Computed values

Q: What does r2SCAN give for Y3Mg3AuZn2 (space group P-62m)?
A: The absorption cross section per particle volume (C_abs/V) for a small sphere immersed in water, 400 to 700 nm is 24 μm²/μm³ and the absorption cross section per particle volume (C_abs/V) for a small sphere immersed in water, 700 to 1350 nm is 5.4 μm²/μm³.

Q: What does r2SCAN give for Y3Zn (space group Immm)?
A: The bare Drude plasma energy is 2.89 eV, the minimum principal-axis bare plasma energy ħω_p,min is 2.50 eV, the lowest plasmon energy is 12.16 eV, the fraction of incident sunlight absorbed by an opaque specimen is 44 %, the visible light transmittance of a 10 nm film is 27 % and the hyperbolic window width is 0.00 eV.

Q: What does r2SCAN give for Mg4AuZn (space group I422)?
A: The CIE L* is 93, the colour parameter a* is 1, the b* is 3 and the C* value in CIELAB color space is 3.

Q: What does GW (G0W0 from r²SCAN) give for laurionite-type Pb(OH)Br?
A: The calculated E_g^dir is 4.92 eV, the Z_VBM is 0.78, the Z factor at the conduction band edge is 0.82, the calculated SOC-corrected band gap is 4.52 eV and the calculated SOC-corrected minimum direct gap is 4.54 eV.

Q: What does r²SCAN+U give for olivine NiPO4?
A: The magnetization is 0.18 T and the spin polarization at the Fermi level is 92 %.

Task: estimate the r2SCAN result for Ba6O3NF2 (space group C2/m).
Answer: stiffness coefficient c11 100 GPa, stiffness coefficient c12 40.0 GPa, stiffness coefficient c13 44.9 GPa, stiffness coefficient c22 102 GPa, stiffness coefficient c23 44.9 GPa and stiffness coefficient c33 102 GPa

Task: estimate the r2SCAN result for La5PtCu2 (space group I4/mcm).
Answer: worst-axis ρ_0λ 35.8 ×10⁻¹⁶ Ω m² and transport spin polarization 4 %

Task: estimate the r²SCAN+rVV10 result for SrAg3Bi2 (space group C2/m).
Answer: DOS(E_F) (with SOC) 0.23 per eV per atom

Task: estimate the r2SCAN result for LaAgPb (space group P63mc).
Answer: interband imaginary permittivity ε″ at 3 eV 10 and interband imaginary permittivity ε″ at 5 eV 7.6

Task: estimate the r2SCAN result for RbNaPdF6 (space group P312).
Answer: formation enthalpy -2.27 eV atom⁻¹

Task: estimate the r²SCAN+rVV10 result for K2LiTl3I6 (space group C2/m).
Answer: average K Bader charge 0.82 e, average Li Bader charge 0.92 e, average Tl Bader charge 0.59 e and average I Bader charge -0.72 e

Q: What does r2SCAN give for WNiPt6 (space group I4/mmm) (remark: metallic, and in good metals electrons carry most of the heat)?
A: The B/G is 3.21, the longitudinal wave velocity is 4.40 km/s, the transverse elastic wave velocity v_t is 2.06 km/s, the mean sound speed is 2.32 km/s, the θ_Debye is 282 K and the minimal lattice thermal conductivity (k_min) is 0.79 W/(m·K).

Q: What does r²SCAN+rVV10 give for KLi2OsBr8 (space group P-1)?
A: The electron mass 18° off the ab-plane normal is 11 m0, the electron effective mass along an axis tilted 15 degrees from [110] is 18 m0 and the electron effective mass along an axis tilted 16 degrees from [1−11] is 40 m0.

Q: What does r2SCAN give for Ag2Au6In (space group C2/m)?
A: The interband imaginary permittivity ε″ at 3 eV is 7.1 and the interband imaginary permittivity ε″ at 5 eV is 4.3.

Task: estimate the r2SCAN result for La2MgIn9 (space group P4/mmm).
Answer: absorption cross section per particle volume (C_abs/V) for a small sphere immersed in water, 400 to 700 nm 11 μm²/μm³ and absorption cross section per particle volume (C_abs/V) for a small sphere immersed in water, 700 to 1350 nm 2.2 μm²/μm³

Q: What does r²SCAN+rVV10 give for RbNaLiAs (space group R3m)?
A: The energy separation between the two highest valence bands is 0.00 eV.

Task: estimate the r2SCAN result for CsRb2AgF4 (space group Cmcm).
Answer: volume 22.6 Å3/atom

Q: What does r2SCAN give for BaSr2Ca2F10 (space group I4/mmm)?
A: The volume is 15.7 Å3/atom.

Q: What does r2SCAN give for Ba3CaAm2O9 (space group P-3m1)?
A: The calculated E_g^dir is 1.53 eV and the calculated SOC-corrected band gap is 1.25 eV.

Q: What does r2SCAN give for CaRhGa3 (space group I4mm)?
A: The calculated E_g is 0.00 eV.

Task: estimate the HSE06 result for Bi2ZnO4 (space group P42/mbc).
Answer: calculated E_g^dir 3.58 eV, calculated SOC-corrected band gap 3.44 eV and calculated SOC-corrected minimum direct gap 3.44 eV

Q: What does r2SCAN give for Mg2MnSc2S6 (space group C2/m)?
A: The bulk modulus B_0 is 67 GPa.

Q: What does r2SCAN give for Sr2Ir5Zn12 (space group R-3m)?
A: The formation enthalpy is -0.26 eV atom⁻¹.

Task: estimate the r2SCAN result for ThWO4(TeO3) (space group P21/c).
Answer: number of electrons in occupied 6d states per Th atom 1.3, DOS-weighted average of E − E_VBM over occupied Th 6d states -3.36 eV, number of electrons in occupied 5f states per Th atom 0.6, DOS-weighted average of E − E_VBM over occupied Th 5f states -2.20 eV, number of electrons in occupied 5d states per W atom 3.1 and DOS-weighted average of E − E_VBM over occupied W 5d states -4.12 eV

Task: estimate the r2SCAN result for YNi2Ir3 (space group P6/mmm).
Answer: bulk modulus B_0 228 GPa

Q: What does r2SCAN give for La6RhIrIn2 (space group R-3)?
A: The interband imaginary permittivity ε″ at 0.5 eV is 59, the interband imaginary permittivity ε″ at 0.75 eV is 43, the interband imaginary permittivity ε″ at 1 eV is 27, the interband imaginary permittivity ε″ at 1.25 eV is 27, the interband imaginary permittivity ε″ at 1.5 eV is 24 and the interband imaginary permittivity ε″ at 2 eV is 20.

Q: What does r2SCAN give for SrLa5Sn3 (space group P63/mcm)?
A: The stiffness coefficient c11 is 80.7 GPa, the stiffness coefficient c12 is 42.2 GPa, the stiffness coefficient c13 is 19.4 GPa, the stiffness coefficient c33 is 86.9 GPa and the stiffness coefficient c44 is 26.3 GPa.

Task: estimate the r2SCAN result for Sr2Ni2Ge (space group C2/c).
Answer: average Sr Bader charge 1.25 e, average Ni Bader charge -0.83 e and average Ge Bader charge -0.85 e

Task: estimate the r2SCAN result for K3LiAuO4 (space group C2/c).
Answer: size of the spin moment per gold atom with spin-orbit interaction included 0.14 μ_B, size of the spin moment per oxygen atom with spin-orbit interaction included 0.15 μ_B and total m_s (with SOC) 0.83 μB per formula unit

Task: estimate the r2SCAN result for MnPd9Cu2 (space group P4/mmm).
Answer: stiffness coefficient c11 211 GPa, stiffness coefficient c12 151 GPa, stiffness coefficient c13 153 GPa, stiffness coefficient c33 212 GPa, stiffness coefficient c44 83.0 GPa and stiffness coefficient c66 78.4 GPa

Task: estimate the r²SCAN+rVV10 result for C8H16CuN4O2 (space group P-1).
Answer: number of electrons in occupied 2p states per C atom 2.8, DOS-weighted average of E − E_VBM over occupied C 2p states -5.66 eV, number of electrons in occupied 2p states per O atom 4.6 and DOS-weighted average of E − E_VBM over occupied O 2p states -4.80 eV

Q: What does r2SCAN give for Ca3Zn9Al2 (space group Immm)?
A: The volume is 18.3 Å3/atom.